Task: estimate the r2SCAN+rVV10 result for monoclinic PuSe4TeTl2 (P2/m).
Answer: states at Fermi level with spin-orbit coupling 0.36 per eV per atom